According to G₀W₀@HSE06 with spin-orbit coupling, zirconium diarsenide (Pnma, orthorhombic) has an inversion energy by G0W0 (negative if inverted) of -0.17 eV and a margin of the class by G0W0 of 0.17 eV.
According to r²SCAN, the (221) facet of MnBe3 (P4/mmm, tetragonal) has a surface energy of 2.62 J/m2.
At the HSE06 level, AgBi5S8 (F-43m) shows a computed least direct gap of 2.22 eV and a density of 5.98 g/cm³.
At the diffusion Monte Carlo on cohesion (with LDA's fixed nodes, against r²SCAN) level, barium ditelluride (I4/mcm, tetragonal) shows a correction by diffusion Monte Carlo to the cohesive energy of 0.08 eV per atom.
According to r²SCAN, CuNbO3 (C2/m, monoclinic) has a shear modulus of 25 GPa and a Young's modulus of 65 GPa.
At the r²SCAN+rVV10 level, ZnAlSbTe (R3m, rhombohedral) shows a bulk modulus of 54 GPa.
At the r²SCAN+DMFT at 600 K with a fixed double counting level, LiFe6Ge4 (R-3m, rhombohedral) shows a magnetic ions' share of the states at the poorer edge of the gap by DMFT, taken as 0 if there is no gap or a wide band sets it of 0.00 % and a mean lasting moment of the Fe atoms by DMFT of 1.40 μB.
At the PBEsol+DMFT at 600 K level, Ti3ON3 (Cmcm, orthorhombic) (double counting: following, bands: pbesol, kelvin: 600) shows a magnetic ions' share of the states at the poorer edge of the gap by DMFT, taken as 0 if there is no gap or a wide band sets it of 0.00 %.
According to diffusion Monte Carlo on cohesion (with LDA's fixed nodes), Sr2(CN2)Cl2 (C2/m, monoclinic) has a cohesive energy by diffusion Monte Carlo of 5.14 eV per atom.
According to r²SCAN, the (001) facet of CuAuSn (I4/mmm, tetragonal) has a surface energy of 0.76 J/m2.
At the r²SCAN+rVV10 level, LiCl·H2O (Cmcm, orthorhombic) shows a bulk modulus of 32 GPa.
At the revTPSS level, ZrTa2C3 (Immm) shows a computed band gap of 0.00 eV.
According to HSE06, Sb2TeS2 (C2/m, monoclinic) has a computed least direct gap of 1.74 eV.
According to r²SCAN, Mn3Ga4Ge2 (C2, monoclinic) has a bulk modulus of 69 GPa.
According to DD-r²SCANH with spin-orbit coupling, Ba6Sc2Ga4O15 (P2/c, monoclinic) has an excess of the least direct gap over the band gap by DD-r2SCANH of 0.00 eV.
According to HSE06, Ag2MoTe4O12 (C2/c, monoclinic) has a computed band gap of 3.36 eV.